Simulation summary

We ran r²SCAN ΔSCF on an In atom (with a share of the trapped electrons; neighbours O at 2.10, 2.13, 2.31 and 2.34 Å; nearest metal Zn at 2.85 Å; 2.83 Å from the defect) at interstitial H (charge -1; as a hydroxyl; nearest metals Zn at 2.5 Å, Ga at 2.6 Å, Zn at 2.6 Å, Ga at 2.8 Å and In at 2.8 Å) in amorphous InGaZnO4 quenched at 270 K/ps (remark: not checked against measurements; a learned potential made the glass; it may ionize in a larger cell; metals trap two of the electrons, and in HSE06 such forms are almost never as stable as charge +1; without the cell's charged background, about 0.2 eV higher per unit of positive charge) and found that its ΔBE(In 3d) relative to the In mean in the defect-free film is -0.76 eV. When a metal with a share of the trapped electrons at an O vacancy holding one H (charge -1; with two electrons trapped on metals) in amorphous In-Ga-Zn oxide (In:Ga:Zn = 2:1:1) is calculated with r²SCAN ΔSCF (remark: not checked against measurements; a learned potential made the glass; without the cell's charged background, about 0.2 eV higher per unit of positive charge; most sites may ionize in a larger cell; some sites aren't minima in HSE06; some sites include a lasting rearrangement of the glass; most sites are probably less stable than at charge +1), the In 3d XPS binding-energy shift from the element's average in the defect-free film (mean over 17 In-occupied sites) is -0.46 eV, the lowest In 3d binding energy shift among 17 In sites with respect to the In average in the defect-free film is -0.81 eV, the Eb(In 3d, highest of 17 In sites) − Eb(In 3d, defect-free film mean) is -0.14 eV, the mean In 3d core-level binding-energy shift over the 4 sites bonded to 3 O (relative to the In mean in the defect-free film) is -0.51 eV and the mean In 3d core-level binding-energy shift over the 10 sites bonded to 4 O (relative to the In mean in the defect-free film) is -0.40 eV. When an In atom (with a share of the trapped electrons; neighbours O at 2.14, 2.17, 2.28, 2.37 and 2.40 Å; nearest metal In at 2.81 Å; 2.97 Å from the defect) at interstitial H (charge -1; as a hydroxyl; nearest metals Zn at 2.3 Å, Zn at 2.4 Å, Ga at 2.5 Å, In at 2.7 Å and In at 3.0 Å) in non-crystalline In–Ga–Zn oxide with [In]:[Ga]:[Zn] = 1:2:1 is calculated with LAK ΔSCF on r²SCAN geometries (remark: not checked against measurements; a learned potential made the glass; metals trap two of the electrons, and in HSE06 such forms are almost never as stable as charge +1; without the cell's charged background, about 0.2 eV higher per unit of positive charge), the ΔBE(In 3d) relative to the In mean in the defect-free film is -0.57 eV. When an In atom (neighbours O at 2.04, 2.15, 2.16, 2.23 and 2.38 Å; nearest metal Zn at 3.08 Å; 2.85 Å from the defect) at interstitial H (charge +1; as a hydroxyl; nearest metals In at 2.5 Å, Zn at 2.5 Å, Zn at 2.5 Å, Zn at 2.7 Å and In at 2.8 Å) in non-crystalline In–Ga–Zn oxide with [In]:[Ga]:[Zn] = 1:1:4 is calculated with r²SCAN ΔSCF (remark: not checked against measurements; a learned potential made the glass; includes a lasting rearrangement of the glass; without the cell's charged background, about 0.2 eV higher per unit of positive charge), the ΔBE(In 3d) relative to the In mean in the defect-free film is 0.11 eV.